Compound; Symmetry; Functional; Result
monoclinic HfTaN; C2/m; DFT (r2SCAN); "elastic constant C44 186 GPa; elastic constant C55 171 GPa; elastic constant C66 102 GPa; elastic constant C15 -4.1 GPa; elastic constant C25 24.2 GPa; elastic constant C35 -10.9 GPa"
C9H11NO5; P21; r2SCAN+rVV10; elastic constant C46 -2.9 GPa
La6MgCo2; C2/m; DFT (r2SCAN); elastic constant C46 0.7 GPa
rhombohedral Zr5C4N; R-3m; DFT (r2SCAN); "elastic constant C11 474 GPa; elastic constant C12 114 GPa; elastic constant C13 119 GPa; elastic constant C33 463 GPa; elastic constant C44 181 GPa; elastic constant C14 2.6 GPa"
trigonal NdAl2Ge2; P-3m1; DFT (r2SCAN); "elastic constant C11 121 GPa; elastic constant C12 46.0 GPa; elastic constant C13 55.7 GPa; elastic constant C33 131 GPa; elastic constant C44 54.8 GPa; elastic constant C14 18.8 GPa"
Sr4Bi2O9; P21/c; DFT (r2SCAN); "elastic constant C44 56.4 GPa; elastic constant C55 46.1 GPa; elastic constant C66 56.9 GPa; elastic constant C15 11.7 GPa; elastic constant C25 -4.3 GPa; elastic constant C35 -2.1 GPa"
tetragonal Ba2V2OSe2F2; I4/mmm; DFT (r2SCAN); "elastic constant C11 163 GPa; elastic constant C12 40.2 GPa; elastic constant C13 46.5 GPa; elastic constant C33 82.0 GPa; elastic constant C44 46.8 GPa; elastic constant C66 42.3 GPa"
orthorhombic Ti3Nb; Pmmn; DFT (r2SCAN); "elastic constant C11 194 GPa; elastic constant C12 73.8 GPa; elastic constant C13 110 GPa; elastic constant C22 230 GPa; elastic constant C23 72.2 GPa; elastic constant C33 211 GPa"
tetragonal Y5CSe4; I4/m; DFT (r2SCAN); elastic constant C16 14.4 GPa
tetragonal AuAs3Te4; I4/mmm; r2SCAN+rVV10; "elastic constant C11 144 GPa; elastic constant C12 45.6 GPa; elastic constant C13 34.2 GPa; elastic constant C33 155 GPa; elastic constant C44 16.9 GPa; elastic constant C66 16.9 GPa"
monoclinic C6H6N2S; P21/c; r2SCAN+rVV10; "elastic constant C44 8.7 GPa; elastic constant C55 3.3 GPa; elastic constant C66 4.2 GPa; elastic constant C15 2.6 GPa; elastic constant C25 -0.4 GPa; elastic constant C35 -0.3 GPa"
orthorhombic LaRhSi2; Cmcm; DFT (r2SCAN); "elastic constant C44 61.1 GPa; elastic constant C55 34.1 GPa; elastic constant C66 61.4 GPa"
cubic SrSnF6; Fm-3m; DFT (r2SCAN); "elastic constant C11 138 GPa; elastic constant C12 8.8 GPa; elastic constant C44 5.8 GPa"
monoclinic AgGa4Al3; C2/m; DFT (r2SCAN); elastic constant C46 -9.3 GPa
triclinic C12H10I3N2Sb; P-1; r2SCAN+rVV10; "elastic constant C24 1.8 GPa; elastic constant C25 -0.1 GPa; elastic constant C26 23.1 GPa; elastic constant C34 0.0 GPa; elastic constant C35 0.5 GPa; elastic constant C36 -0.4 GPa"
monoclinic Ca2AuGe; P21/m; DFT (r2SCAN); "elastic constant C44 32.7 GPa; elastic constant C55 22.3 GPa; elastic constant C66 28.9 GPa; elastic constant C15 -5.4 GPa; elastic constant C25 -0.9 GPa; elastic constant C35 -3.4 GPa"